r2SCAN+D3(BJ)-ATM+SOC gives Ga5InB2Sb8 (space group R3m) (uniaxial strain ∥ [11-20]: -3%) an energy relative to the unstrained structure of 6.972 meV per atom and a stress along the uniaxial loading direction (positive for tension) of -2.842 GPa.

r2SCAN+D3(BJ)-ATM gives In3BO3 (space group P6_3/m) a calculated bandgap of 0.00 eV.

r2SCAN gives Ru2W (space group P6_3/mmc) a crystal density of 14.91 g/cm³, an average nearest-neighbour interatomic distance of 2.684 Å, an a-axis length of 2.750 Å, a c of 13.12 Å and an average distance from the W site to its 12 nearest neighbors of 2.736 Å.

DD-r2SCANH gives Al2GaInN4 (space group Cm) a calculated lowest direct bandgap of 3.526 eV.

r2SCAN gives Ge3TiO8 (space group P2/m) an average distance from the Ti site to its 6 nearest neighbors of 1.950 Å.

r2SCAN+D3(BJ) gives Mg5OTe4 (space group I-4m2) a calculated lowest direct bandgap of 2.984 eV.

PBEsol gives Ba5Mg (space group P4/mmm) (remark: without LO-TO splitting) a highest phonon wavenumber at q = 0 (without LO–TO splitting) of 161 cm⁻¹.

WC predicts that BaO (barium oxide) (space group P6_3/m) (remark: doubtful: it includes the strain energy of another functional's geometry) has a relative energy (rocksalt phase = 0) of 119.4 meV per atom.

TPSS predicts that Cs2SF4Cl2 (space group I4/m) (remark: doubtful) has a harmonic mean of the directional hole effective masses of 3.890 m₀.

HISS predicts that PbMgSeS (space group P1) has a lowest optical-branch frequency at the BZ center (negative for an imaginary mode) of 13.16 cm⁻¹.

PET-MAD-S 1.6 (machine-learned potential) gives SnAg4Sb (space group P4/mmm) (+1.5% equibiaxial strain in (110)) an energy relative to the unstrained structure of 2.484 meV per atom and an average in-plane normal stress (+ tensile, − compressive) of 1.274 GPa.

r2SCAN predicts that In4AuAgCa6 (space group I4/mmm) has a calculated bandgap of 0.00 eV.

r2SCAN+SOC predicts that GaTaF6 (space group Fm-3m) (remark: doubtful) has an electron effective mass m* of 3.98 m₀.

TPSSh predicts that TiCrNaS4 (space group Cm) (2.5 GPa) has a largest local spin magnetic moment μ_spin of 2.897 μ_B.

MACE-MPA-0 (machine-learned potential) predicts that Ga5InP3As3 (space group P3m1) has a Hill-averaged shear modulus G_H of 34.76 GPa, a VRH Young's modulus of 89.19 GPa, a C11 of 120.4 GPa, a C12 of 44.70 GPa, a C13 of 38.77 GPa and a C33 of 131.2 GPa.

HSE06 predicts that ZnHg3MgS5 (space group R3m) has an enthalpy of formation of -0.64 eV per atom.

r2SCAN+D3(BJ) gives Zn3BeS4 (space group P-43m) (remark: without LO-TO splitting) a highest phonon wavenumber at q = 0 (without LO–TO splitting) of 504 cm⁻¹.

HSE03 predicts that Hf4Se4TeS3 (space group P3m1) has a calculated bandgap of 0.86 eV.

GW (G₀W₀@HSE06) gives rhombohedral KNbO3 (space group R3m) (+2% biaxial strain in the (11-20) plane) a calculated lowest direct bandgap of 5.263 eV.

BEEF-vdW predicts that Ga2PSb (space group R3m) (+2.4% equibiaxial strain in (0001)) has an energy relative to the unstrained structure of 10.07 meV per atom and an average in-plane normal stress (+ tensile, − compressive) of 2.620 GPa.

r2SCAN predicts that PdV4 (space group I4/mmm) has a crystal density of 7.589 g/cm³, an average nearest-neighbour interatomic distance of 2.571 Å, an a-axis length of 2.997 Å, a c of 15.11 Å and an average distance from the V site to its 14 nearest neighbors of 2.765 Å.

SG4 predicts that CaPdO3 (space group P6322) has a V/N of 13.4 Å³ per atom.

HSE06+D3(BJ) gives AgAuS (space group P21/m) (-1% biaxial strain in the (100) plane) a calculated lowest direct bandgap of 0.646 eV, an energy relative to the unstrained structure of 0.889 meV per atom and an average in-plane normal stress (+ tensile, − compressive) of -0.698 GPa.

r2SCAN predicts that PtSrGe3 (space group Fmm2) has a density of states within about 0.4 eV of the Fermi energy of 0.306 states/eV per atom and a maximum zone-centre phonon frequency ω_max of the modelled cell of 241.1 cm⁻¹.